crystal & system & method & remark & C_Q (e²qQ/h) of ¹¹⁵In [MHz] \\
\hline
amorphous InGaZnO$_{4}$ cooled from the melt at 3 K/ps & In atom (bonded to 6 O; 3.94 Å from the defect) at an O vacancy (charge 0; the missing O was bonded to 2 In and 1 Ga; nearest metals Ga at 1.6 Å, In at 1.8 Å, In at 2.4 Å, Ga at 3.3 Å and Zn at 3.4 Å) & HSE06 on r2SCAN geometries & such values missed their lab check, which had only other elements; a learned potential made the glass & 156 \\